Computed values

crystal & space group & system & method & result \\
\hline
Pm2Ni3OsGe4 & P-4m2 & neutral Os vacancy, Os-rich & r²SCAN & energy of formation 0.55 eV \\
orthorhombic PdGe & - & (011) surface, outermost layer Ge, subsurface Pd & r²SCAN & surface energy per unit area 1.00 J m⁻² \\